AsSeCl (P2$_{1}$/m) was studied in HSE06+D3 (remark: doubtful: two programs disagree under rev-vdW-DF2), where its lattice constant a equals 6.254 Å.

Y$_{2}$PdGa (P4/mmm) was studied in r²SCAN, where its lattice constant a equals 3.530 Å, its lattice constant c equals 7.099 Å, its density equals 6.643 g/cm³, its mean distance to the nearest neighbour equals 3.048 Å and its shortest distance between two atoms equals 3.033 Å.

Within HSE, beta-CuCNS (R3m) is found to have a lattice constant a of 3.891 Å, a lattice constant c of 16.42 Å, a density of 2.814 g/cm³, a mean distance to the nearest neighbour of 1.476 Å and a mean distance from S to its nearest neighbour of 1.664 Å. Measurements on it find a = 3.856, c = 16.453 Å (β, 3R, single crystal, X-ray diffraction). Measurements on CuCNS (phase not stated) find a density of 2843 kg/m³ (298 K).

LiAgGa$_{2}$Se$_{4}$ (I$\bar{4}$) was studied in r²SCAN, where its lattice constant a equals 5.950 Å and its lattice constant c equals 10.90 Å.

Within r²SCAN, Ba3PtAs4 (Immm) is found to have a lattice constant a of 5.133 Å, a lattice constant b of 5.853 Å and a lattice constant c of 16.20 Å.

Within r²SCAN, Zr substituting for La (site 1 of 2) in LaAlGe (P63/mmc) (1 in 12) is found to have a lattice constant a of 4.273 Å, a lattice constant c of 17.62 Å, a mean distance from the doped site to its 12 nearest neighbours of 3.210 Å and a change in volume per atom of -2.051 %.

Within HSE, substitutional Fe on the Ag site in AgAlS$_{2}$ (P3m1) (site fraction 1/9) is found to have a lattice constant a of 3.517 Å, a lattice constant c of 6.809 Å, a mean distance from the doped site to its 4 nearest neighbours of 2.507 Å and a change in volume per atom of -0.828 %.

Within r²SCAN, MgHf$_{2}$Zr (P4mm) (remark: doubtful: the cell may not be fully relaxed) is found to have a lattice constant a of 3.108 Å and a lattice constant c of 9.391 Å.

Within HSE, Sr$_{2}$GeO$_{4}$ (Fddd) is found to have a lattice constant a of 6.579 Å, a lattice constant b of 10.50 Å, a lattice constant c of 13.03 Å, a density of 4.605 g/cm³, a mean distance to the nearest neighbour of 1.967 Å and a shortest distance between two atoms of 1.764 Å.

Mg$_{2}$ZnTe$_{3}$ (Cc) was studied in HSE, where its lattice constant a equals 7.785 Å, its lattice constant b equals 13.51 Å, its lattice constant c equals 7.768 Å, its density equals 4.278 g/cm³, its mean distance to the nearest neighbour equals 2.711 Å and its β of the conventional cell equals 109.3 °.

Within r²SCAN, substitutional Bi on the Sn site in Sr$_{5}$Pd$_{2}$Sn (Fmmm) (site fraction 1/4) is found to have a lattice constant a of 11.79 Å, a lattice constant b of 11.80 Å, a lattice constant c of 15.43 Å, a mean distance from the doped site to its 10 nearest neighbours of 3.641 Å and a change in volume per atom of 0.409 %.

Within r²SCAN, A15 Zr$_{3}$Au is found to have a lattice constant a of 5.510 Å. Experimentally, it has a = 5.482 Å (A15).

Sr$_{4}$PbS$_{5}$ (I4/m) was studied in HSE, where its lattice constant a equals 9.531 Å, its lattice constant c equals 6.023 Å, its density equals 4.359 g/cm³, its mean distance to the nearest neighbour equals 3.003 Å and its shortest distance between two atoms equals 3.001 Å.

Substitutional Sb on the Se site (site 1 of 3) in Nb$_{2}$W$_{2}$S$_{5}$Se$_{3}$ (Pm) (site fraction 1/6) was studied in r²SCAN+D3(BJ), where its lattice constant a equals 5.735 Å, its lattice constant b equals 3.261 Å, its lattice constant c equals 12.78 Å, its mean distance from the doped site to its 3 nearest neighbours equals 2.865 Å and its change in volume per atom equals 1.294 %.

Within r²SCAN, Sc$_{4}$RuInGa$_{2}$ (R$\bar{3}$m) is found to have a lattice constant a of 4.752 Å and a lattice constant c of 23.17 Å.

Sr$_{2}$Bi$_{2}$O$_{5}$ (P2$_{1}$/m) was studied in r²SCAN, where its lattice constant a equals 7.430 Å, its lattice constant b equals 6.188 Å and its lattice constant c equals 7.664 Å.

Within r²SCAN, substitutional As on the Se site in Zn$_{2}$OSe (I$\bar{4}$2d) (site fraction 1/8) is found to have a lattice constant a of 5.120 Å, a lattice constant c of 10.07 Å, a mean distance from the doped site to its 4 nearest neighbours of 2.414 Å and a change in volume per atom of 0.091 %.

Y substituting for Tb in TbAl2 (Fd-3m) (25% Y) was studied in GGA-PBEsol, where its lattice constant a equals 7.785 Å, its mean distance from the doped site to its 16 nearest neighbours equals 3.268 Å and its change in volume per atom equals 0.412 %.

BaMgAgGa (R3m) was studied in GGA-PBEsol, where its lattice constant a equals 4.699 Å, its lattice constant c equals 17.17 Å, its density equals 5.146 g/cm³, its mean distance to the nearest neighbour equals 2.877 Å and its shortest distance between two atoms equals 2.735 Å.

Substitutional Ga on the Al site in Co$_{3}$Al$_{2}$Si (P4/mmm) (site fraction 1/8) was studied in r²SCAN, where its lattice constant a equals 2.792 Å, its lattice constant c equals 8.506 Å, its mean distance from the doped site to its 14 nearest neighbours equals 2.616 Å and its change in volume per atom equals 0.240 %.

Substitutional Pb on the Ge site in Hf$_{2}$Ge (I4/mcm) (site fraction 1/8) was studied in r²SCAN, where its lattice constant a equals 6.652 Å, its lattice constant c equals 5.337 Å, its mean distance from the doped site to its 10 nearest neighbours equals 2.887 Å and its change in volume per atom equals 2.526 %.

Within r²SCAN+D3(BJ), substitutional Pb on the As site (site 2 of 2) in monoclinic As$_{2}$Se$_{3}$ (site fraction 1/16) is found to have a lattice constant a of 4.296 Å, a lattice constant b of 10.02 Å, a lattice constant c of 12.85 Å, a mean distance from the doped site to its 3 nearest neighbours of 2.816 Å and a change in volume per atom of 0.039 %.

Within r²SCAN+D3(BJ), substitutional Sb on the Se site (next to 3 W) in TaW$_{3}$S$_{4}$Se$_{4}$ (Pmm2) (site fraction 1/8) is found to have a lattice constant a of 3.283 Å, a lattice constant b of 12.74 Å, a lattice constant c of 5.698 Å, a mean distance from the doped site to its 3 nearest neighbours of 2.750 Å and a change in volume per atom of 1.230 %.

Substitutional Hf on the Pd site in delafossite PdCoO$_{2}$ (site fraction 1/7) was studied in r²SCAN, where its lattice constant a equals 2.832 Å, its lattice constant c equals 18.00 Å, its mean distance from the doped site to its 2 nearest neighbours equals 2.037 Å and its change in volume per atom equals 1.862 %.

Substitutional In on the Ga site in GaAl$_{5}$N$_{3}$P$_{3}$ (P3m1) (site fraction 1/4) was studied in r²SCAN, where its lattice constant a equals 3.488 Å, its lattice constant c equals 17.23 Å, its mean distance from the doped site to its 4 nearest neighbours equals 2.409 Å and its change in volume per atom equals 1.102 %.

Within r²SCAN, TaNb$_{5}$As$_{2}$P$_{4}$ (Cm) is found to have a lattice constant a of 12.03 Å, a lattice constant b of 3.375 Å and a lattice constant c of 10.14 Å.

Substitutional Ru on the Ag site in 3R-AgInO$_{2}$ (site fraction 1/7) was studied in r²SCAN, where its lattice constant a equals 3.282 Å, its lattice constant c equals 18.95 Å, its mean distance from the doped site to its 2 nearest neighbours equals 1.988 Å and its change in volume per atom equals -0.115 %.

Te substituting for Si in chalcopyrite MgSiAs2 (I-42d) (1 in 8) was studied in r²SCAN, where its lattice constant a equals 5.940 Å, its lattice constant c equals 10.97 Å, its mean distance from the doped site to its 4 nearest neighbours equals 2.775 Å and its change in volume per atom equals 3.449 %.

Within r²SCAN, substitutional Ga on the Zn site in Sr$_{2}$ZnIn$_{2}$ (C2/m) (site fraction 1/6) is found to have a lattice constant a of 11.93 Å, a lattice constant b of 4.796 Å, a lattice constant c of 12.01 Å, a mean distance from the doped site to its 4 nearest neighbours of 2.876 Å and a change in volume per atom of -0.078 %.

InGa$_{3}$Sb$_{4}$ (Pmm2) was studied in r²SCAN, where its lattice constant a equals 4.409 Å, its lattice constant b equals 8.835 Å and its lattice constant c equals 6.229 Å.

YPtP (P$\bar{6}$m2) was studied in r²SCAN, where its lattice constant a equals 4.097 Å, its lattice constant c equals 3.929 Å, its density equals 9.158 g/cm³, its mean distance to the nearest neighbour equals 2.602 Å and its shortest distance between two atoms equals 2.365 Å.

La$_{2}$RhPdGe$_{4}$ (Amm2) was studied in r²SCAN, where its lattice constant a equals 4.395 Å, its lattice constant b equals 4.394 Å, its lattice constant c equals 17.31 Å, its density equals 7.726 g/cm³, its mean distance to the nearest neighbour equals 2.666 Å and its shortest distance between two atoms equals 2.426 Å.